DFT results

V₂ReMoS₈ (Pmm2), neutral Mo on the vanadium site (site 1 of 2), 24-atom cell by rVV10 -> density of states within about 0.4 eV of the Fermi level 0.224 states/eV per atom
NiAl₂O₄ (I4₁/amd), Cr at the Al position, 1 in 8 by DFT-r2SCAN -> density of states within about 0.4 eV of the Fermi level 0.289 states/eV per atom, spin polarisation near the Fermi level -99.99 %, net spin moment of the cell 11 μB, largest spin moment on one atom 2.880 μB
Mg₁₄GaSn (Amm2), neutral missing Mg atom (site 5 of 7), 32-atom cell by DFT (LDA) -> density of states within about 0.4 eV of the Fermi level 0.345 states/eV per atom
CoNi₂Cu (P4/mmm), Mn at the Cu position, 1 in 8 by DFT-PBEsol -> density of states within about 0.4 eV of the Fermi level 0.962 states/eV per atom, spin polarisation near the Fermi level -51.85 %, net spin moment of the cell 25.43 μB, largest spin moment on one atom 3.189 μB